Calculated properties

- the reaction Si2H6* → SiH3SiH2* + H* on Si-terminated C54-TiSi2(111) precovered with 8.8 Br per nm², 1.36 nm² cell: r2SCAN+rVV10//rev-vdW-DF2 (remark: the same calculation in rev-vdW-DF2 missed its lab check on clean surfaces' barriers; the surface itself rearranges; the layer has a lower arrangement that the search missed; the search may have missed a lower arrangement of the layer; may include a further rebuilding of the surface; the layer is metastable) E_TS − E_IS, with the adsorbed reactant as initial state 1.64 eV
- F loss from Ta(NH)F* to give Ta(NH)* and F* on the N-terminated (101̄1) facet of epsilon-TaN: RPBE//rev-vdW-DF2 E_TS − E_IS, with the adsorbed reactant as initial state 1.20 eV